DFT results

Task: estimate the PBEsol on HSE06 geometries result for indium-site bismuth (Bi(In)) in bixbyite In₂O₃ (charge +1, spin 1/2, on the In site with 6 O at a mean 2.19 Å, about C2 symmetry, nucleus: In with 6 O at 2.13 to 2.22 Å, 3.89 Å from the atom with the most spin, mean of 2 alike).
Answer: quadrupole coupling eQVzz/h of ¹¹⁵In -99.5 MHz and net spin on the atom (in its Voronoi cell) 0.003 electrons